Calculated properties

Task: estimate the r2SCAN meta-GGA result for Al4CO4 (Cmc21).
Answer: shear modulus G 73 GPa and elastic modulus (E) 186 GPa

Q: What does r2SCAN meta-GGA give for Sc<sub>2</sub>Ge<sub>3</sub> (Immm, no. 71)?
A: The shear modulus G is 48 GPa and the elastic modulus (E) is 123 GPa.

Task: estimate the r2SCAN meta-GGA result for NaZn<sub>4</sub>As<sub>3</sub> (R-3m, no. 166).
Answer: shear modulus G 30 GPa and elastic modulus (E) 74 GPa

Task: estimate the r²SCAN+rVV10 result for Cd<sub>8</sub>Zn<sub>23</sub>FeTe<sub>32</sub> (P-42m, no. 111).
Answer: shear modulus G 21 GPa and elastic modulus (E) 55 GPa

Task: estimate the r²SCAN+rVV10 result for TlRe<sub>6</sub>Se<sub>8</sub>Cl<sub>3</sub> (P-1, no. 2).
Answer: shear modulus G 18 GPa and elastic modulus (E) 47 GPa

Task: estimate the r2SCAN meta-GGA result for Ag<sub>8</sub>Hg<sub>3</sub>RhSn<sub>4</sub>Se<sub>16</sub> (Cm, no. 8).
Answer: shear modulus G 13 GPa and elastic modulus (E) 35 GPa

Q: What does r2SCAN meta-GGA give for MoN2 (P-6m2)?
A: The shear modulus G is 218 GPa and the elastic modulus (E) is 541 GPa.

Task: estimate the r2SCAN meta-GGA result for Ni3(BO3)2 (Pnnm).
Answer: shear modulus G 82 GPa and elastic modulus (E) 212 GPa

Task: estimate the r2SCAN meta-GGA result for NaBaYF<sub>6</sub> (P3, no. 143).
Answer: shear modulus G 34 GPa and elastic modulus (E) 87 GPa

Q: What does r²SCAN+rVV10 give for Ta3N5 (Cmcm)?
A: The shear modulus G is 109 GPa and the elastic modulus (E) is 286 GPa.

Task: estimate the r²SCAN+rVV10 result for CsDyCdSe<sub>3</sub> (Cmcm, no. 63).
Answer: shear modulus G 18 GPa and elastic modulus (E) 45 GPa

Task: estimate the r2SCAN meta-GGA result for BaTaO<sub>3</sub> (Pm-3m, no. 221).
Answer: shear modulus G 100 GPa and elastic modulus (E) 257 GPa

Q: What does r²SCAN+rVV10 give for V<sub>5</sub>Ge<sub>3</sub> (P6<sub>3</sub>/mcm, no. 193)?
A: The shear modulus G is 92 GPa and the elastic modulus (E) is 222 GPa.

Q: What does r²SCAN+rVV10 give for Ac<sub>3</sub>AlS<sub>6</sub> (Cmc2<sub>1</sub>, no. 36)?
A: The shear modulus G is 22 GPa and the elastic modulus (E) is 59 GPa.

Task: estimate the r2SCAN meta-GGA result for Th<sub>2</sub>Cu<sub>2</sub>In (P4/mbm, no. 127).
Answer: shear modulus G 28 GPa and elastic modulus (E) 76 GPa

Q: What does r2SCAN meta-GGA give for Re3Pd (P63/mmc)?
A: The shear modulus G is 190 GPa and the elastic modulus (E) is 476 GPa.

Task: estimate the r2SCAN meta-GGA result for Ti<sub>2</sub>PtAl (I4/mmm, no. 139).
Answer: shear modulus G 60 GPa and elastic modulus (E) 159 GPa

Task: estimate the r2SCAN meta-GGA result for Li<sub>2</sub>Ti<sub>2</sub>Sb<sub>2</sub>O (I4/mmm, no. 139).
Answer: shear modulus G 35 GPa and elastic modulus (E) 87 GPa

Q: What does r²SCAN+rVV10 give for AlSb<sub>2</sub>Se<sub>2</sub>Br<sub>4</sub> (P-1, no. 2)?
A: The shear modulus G is 5 GPa and the elastic modulus (E) is 13 GPa.

Task: estimate the r²SCAN+rVV10 result for ordered Sn<sub>0.75</sub>Si<sub>0.25</sub> (P-4m2, no. 115).
Answer: shear modulus G 32 GPa and elastic modulus (E) 80 GPa

Task: estimate the r2SCAN meta-GGA result for Fe3Rh3Sn2 (Pmmm).
Answer: shear modulus G 57 GPa and elastic modulus (E) 153 GPa

Q: What does r2SCAN meta-GGA give for Pd<sub>4</sub>AlSi (Pnma, no. 62)?
A: The shear modulus G is 46 GPa and the elastic modulus (E) is 127 GPa.

Q: What does r2SCAN meta-GGA give for Ti<sub>4</sub>NbN<sub>4</sub> (I4/m, no. 87)?
A: The shear modulus G is 154 GPa and the elastic modulus (E) is 388 GPa.

Task: estimate the r²SCAN+rVV10 result for LiGaO2 (Pna21).
Answer: shear modulus G 50 GPa and elastic modulus (E) 128 GPa

Task: estimate the r2SCAN meta-GGA result for Mn<sub>4</sub>FeGe<sub>3</sub> (P-6c2, no. 188).
Answer: shear modulus G 57 GPa and elastic modulus (E) 146 GPa

Task: estimate the r2SCAN meta-GGA result for La<sub>3</sub>InTe<sub>2</sub> (Immm, no. 71).
Answer: shear modulus G 26 GPa and elastic modulus (E) 67 GPa

Q: What does r2SCAN meta-GGA give for HfB12 (Fm-3m)?
A: The shear modulus G is 215 GPa and the elastic modulus (E) is 497 GPa.

Task: estimate the r2SCAN meta-GGA result for Ta3W2 (I4/mmm).
Answer: shear modulus G 65 GPa and elastic modulus (E) 178 GPa
Experiment gives Ta0.6W0.4 (alloy, Im-3m) a Young's modulus of 290 GPa (polycrystal, powder metallurgy, read from smoothed curve).

Task: estimate the r2SCAN meta-GGA result for Zr<sub>4</sub>CdC<sub>3</sub> (P6<sub>3</sub>/mmc, no. 194).
Answer: shear modulus G 86 GPa and elastic modulus (E) 215 GPa

Q: What does r2SCAN meta-GGA give for Fe6RhAl (P4/mmm)?
A: The shear modulus G is 80 GPa and the elastic modulus (E) is 207 GPa.

Q: What does r2SCAN meta-GGA give for PdGe<sub>64</sub> (R-3m, no. 166)?
A: The shear modulus G is 53 GPa and the elastic modulus (E) is 127 GPa.

Task: estimate the r2SCAN meta-GGA result for La<sub>4</sub>O<sub>4</sub>SeS<sub>2</sub> (Amm2, no. 38).
Answer: shear modulus G 35 GPa and elastic modulus (E) 93 GPa